Calculated properties

Cs2Zn3SiP4 [C222] by HSE06 => computed minimum vertical gap between the valence and conduction bands 1.28 eV
orthorhombic NaVN2 [Cmce] by HSE06 => computed minimum vertical gap between the valence and conduction bands 2.01 eV
hexagonal VAuAl [P63/mmc] by r2SCAN => largest local moment 2.32 μB, net magnetization 0.00 T, absolute spin polarisation at the Fermi level 0.0 %, energy of the lowest non-ferromagnetic order relative to the ferromagnetic state -114 meV per magnetic atom
cubic RuSn2 [Fm-3m] by r2SCAN => total magnetic moment per atom 0.00 Bohr magnetons per atom